Calculated properties

## Si2Cl6 adsorbed on bare In0.5Ga0.5As(110), coverage 0.69 per nm², intact
r2SCAN+rVV10 results
remark: the alloy is an ordered stand-in; at best metastable, as a reacted form is lower in r2SCAN+rVV10
shortest interfacial Cl-In bond, adsorbate Cl to substrate In: 2.80 Å
shortest interfacial Cl-Ga bond, adsorbate Cl to substrate Ga: 2.63 Å
shortest interfacial Si-As bond, adsorbate Si to substrate As: 2.37 Å
largest Si-Cl bond length change, adsorbed minus free molecule: 0.297 Å
maximum change in Si–Si bond length upon adsorption: 0.099 Å